Calculated properties

Formula  System  Theory  Remark  Result
hydroxylated α-cristobalite SiO₂(101) with 4.9 single silanols per nm²  reaction O-Co(EtCp)* + H2O → O-Co(OH)* + EtCpH (co-reactant's ligand exchange; following O-H* + Co(EtCp)2 → O-Co(EtCp)* + EtCpH; the grafted Co is bonded to one O and one OH of the surface), 1.63 nm² supercell  rev-vdW-DF2//r2SCAN+rVV10  r2SCAN+rVV10 missed its lab check on barriers; a spin crossing wasn't calculated; its electronic state is in doubt  E_a from the adsorbed state 1.56 eV; maximum uphill energy along the full pathway through desorption, from any state to any later one 2.02 eV
H-Ge(110) surface with each top Ge atom singly terminated  etch step (*Ge)(*GeH)2GeH + H2(g) → (*GeH)2GeH2 + *GeH (H2 breaking the Ge-Ge back bond), cell area 1.36 nm²  r2SCAN+rVV10  this method missed its lab check on barriers  E_a (from the adsorbed state) 2.57 eV; ΔE‡ measured from the separated reactants 2.54 eV; reverse activation barrier 1.93 eV
β-Si₃N₄(101̄0) with surface group densities of 4.5 nm⁻² for NH₂ and 4.5 nm⁻² for NH  etch step (*N)2SiF2 + H2O(g) → (*N)SiF2(OH) + *NH (H2O breaking the Si-N back bond; once the site has reacted with 1 HF), cell area 1.32 nm²  r2SCAN+rVV10  this method missed its lab check on barriers; a lower path may exist  E_a (from the adsorbed state) 1.94 eV; ΔE‡ measured from the separated reactants 1.23 eV; reverse activation barrier 1.70 eV